Computed values

DFT (r2SCAN) run on ScNiAl₂ in Cmcm finished: axial strain εa (%) at a volume strain of 1% = 0.26, percent change in lattice parameter b per 1% change in volume = 0.39, percentage lattice strain Δc/c at 1% volume dilatation = 0.35